Calculated properties

According to PET-OMat-S (machine-learned potential), TiVO4 [I-4m2] (+3.6% (001) biaxial strain) has a volume of 11.9 Å^3/atom. At the DFT (LDA) level, CrFePd6 [I4mm] (+1.5% strain along [110], no Poisson relaxation) (remark: doubtful: the run may have ended in a false, metastable or unconverged electronic or spin state) shows a total magnetic moment per atom of 0.34 μB/atom.